DFT results

[DFT (r2SCAN)] Al6PAs5 (Pm), -4.5% biaxial strain in the (001) plane: hole mass (harmonic mean over directions) = 0.297 m_e, energy relative to the unstrained cell = 54.94 meV/atom, mean in-plane stress, positive in tension = -9.229 GPa
[MS2] anatase HfO2 (remark: doubtful: it includes the strain energy of another functional's geometry): energy of formation = -3.7 eV per atom [experimental value: HfO2 (phase not stated): formation enthalpy -1118 kJ/mol (298 K)]
[DFT (PBEsol)] Pd2BaCSe (P4mm), +2% biaxial strain in the (100) plane, other dimensions held: density of states within about 0.2 eV of the Fermi level = 0.359 states/eV per atom, energy relative to the unstrained cell = 5.848 meV/atom, mean in-plane stress, positive in tension = 2.654 GPa
[DFT-LDA] CdI2-type PtO2, +2.4% biaxial strain in the (0001) plane: volume = 11 Å³ per atom